[DD-PBE0 on HSE06 geometries] m-hafnium oxide, complex of a carbon atom occupying an oxygen lattice site and a niobium atom occupying a hafnium lattice site (C_{O}–Nb_{Hf}), charge +2, spin 1/2, on the O site with 3 Hf at a mean 2.08 Å, about C1 symmetry, nucleus: Hf with 7 O at 2.04 to 2.29 Å, 3.06 Å from the atom with the most spin: Voronoi atomic spin population ρ = 0.006 electrons
[DD-PBE0 on HSE06 geometries] β-silicon carbide, complex of carbon on the silicon site and an interstitial hydrogen atom (C_{Si}–H_{i}), 3C polytype, charge 0, spin 1/2, about C3v symmetry, nucleus: Si with 4 C at 1.87 to 1.95 Å, 3.06 Å from the atom with the most spin, mean of 6 alike: Voronoi atomic spin population ρ = 0.017 electrons